Simulation summary

r²SCAN shifted to the HSE06 gap with spin–orbit coupling run on BiMgS2Cl (space group C2/m) finished: refractive index at 589 nm (at 34° from c) = 2.56, refractive index at 589 nm (at 34° from a) = 2.95, refractive index at 589 nm (along b) = 3.05
r²SCAN+rVV10 shifted to the HSE06 gap run on Ba2CeBe2As4 (space group C2/m) finished: refractive index at 589 nm (at 6° from c) = 3.15, refractive index at 589 nm (along b) = 3.53, refractive index at 589 nm (nearly perpendicular to the bc plane) = 3.71